With PET-MAD-S 1.6 (machine-learned potential), we obtain for monoclinic ordered Sn₀.₂₅Ge₀.₇₅Te (space group C2/m) a lowest zone-center optical phonon frequency (negative if imaginary) of -82.44 cm^-1.